When the decomposition of surface-bound CH<sub>3</sub>CH<sub>2</sub>OH to surface-bound CH<sub>2</sub>CH<sub>2</sub>OH and H on Mo(110) with 10.7 coadsorbed F atoms per nm² (surface cell area 1.12 nm²) is calculated with harmonic transition-state theory on rev-vdW-DF2 (remark: this method missed its lab check on clean surfaces' barriers; the layer has a lower arrangement that the search missed; the layer rearranges into a higher form than its reference, and a lower one may exist; any barrier to entering the layer is left out), the log10 of the reactive uptake coefficient at 300 °C, excluding site blocking by the layer is -1.8.
We ran harmonic transition-state theory on RPBE//rev-vdW-DF2 on the reaction RhCp(CO)2* → Rh(cyclo[CCHCHCHCH])(CO)2* + H* on Rh(111) precovered with 1.3 (Cp) per nm² (surface cell area 1.57 nm²) (remark: the barrier may be too high, as the path starts above the reactants' lowest state; may be too fast, as any rise to the separated fragments isn't counted) and found that its log10 of the reactive uptake coefficient at 300 °C, excluding site blocking by the layer is -3.5.
When the surface reaction RuO<sub>4</sub>_ads → RuO<sub>3</sub>_ads + O_ads on Ru(10-15) with 8.9 × 10¹⁴ cm⁻² of preadsorbed O (surface cell area 1.35 nm²) is calculated with harmonic transition-state theory on r2SCAN+rVV10//rev-vdW-DF2 (remark: the same calculation in rev-vdW-DF2 missed its lab check on clean surfaces' barriers; the barrier may be too high, as the path starts above the reactants' lowest state; the layer rearranges into a higher form than its reference, and a lower one may exist; the search may have missed a lower arrangement of the layer; the saddle is mainly another motion than the bond's breaking; may be too fast, as any rise to the separated fragments isn't counted), the log10 of the reactive uptake coefficient at 300 °C, excluding site blocking by the layer is 0.0.
We ran harmonic transition-state theory on r2SCAN+rVV10//rev-vdW-DF2 on POF<sub>3</sub>* → PF<sub>3</sub>* + O* over Ir(111) with a PF<sub>3</sub> precoverage of 2.9 per nm² (surface cell area 1.03 nm²) (remark: the same calculation in rev-vdW-DF2 missed its lab check on clean surfaces' barriers; any barrier to entering the layer is left out) and found that its log10 of the reactive uptake coefficient at 300 °C, excluding site blocking by the layer is 0.0.